* α-LiGaSiO4: r2SCAN (remark: signs depend on the cell's orientation) piezoelectric modulus d11 0.1 pC/N, piezoelectric modulus d14 -0.1 pC/N, piezoelectric modulus d15 -0.7 pC/N, piezoelectric modulus d22 0.4 pC/N, piezoelectric modulus d31 -0.2 pC/N, piezoelectric modulus d33 0.6 pC/N
* Ge1 Hf3 O8 (I-42m): r2SCAN (remark: signs depend on the cell's orientation) piezoelectric modulus d14 165 pC/N, piezoelectric modulus d36 7.5 pC/N
* Ge1 In2 Li2 Se6 (Cc): r²SCAN+rVV10 and r²SCAN (remark: signs depend on the cell's orientation) piezoelectric modulus d31 1.1 pC/N, piezoelectric modulus d32 2.8 pC/N, piezoelectric modulus d33 -4.8 pC/N, piezoelectric modulus d35 -1.4 pC/N
* Ag2 Ba1 S2 Se2 Si1 (C2): r²SCAN+rVV10 and r²SCAN (remark: signs depend on the cell's orientation) piezoelectric modulus d14 -1.7 pC/N, piezoelectric modulus d16 -5.2 pC/N, piezoelectric modulus d21 -1.8 pC/N, piezoelectric modulus d22 0.9 pC/N, piezoelectric modulus d23 -1.2 pC/N, piezoelectric modulus d25 12.0 pC/N